Computed values

We ran PET-OMat-S (machine-learned potential) on a EuGe2-type barium disilicide(11-20) slab (6.1 Å film) and found that its γ_surf is 0.5 J/m².
When the (100) facet of platinum palladium silicide PtPdSi2 (Pmn21, orthorhombic) (7.1 Å film) is calculated with rev-vdW-DF2, the γ_surf is 1.7 J/m².